Simulation summary

| Compound | Functional | Distance to the closest Mo atom at the energetically most favorable site [Å] | Height h at the preferred adsorption site, above the top atom of the clean surface [Å] | QTAIM (Bader) charge at the minimum-energy site [e] | Magnitude of the adatom's Hirshfeld magnetic moment (spin only) at the lowest-energy site [μ_B] |
|---|---|---|---|---|---|
| lone H ad-atom on Mo(100) | DFT (PBEsol) | 1.89 | 1.18 | -0.43 | 0.00 |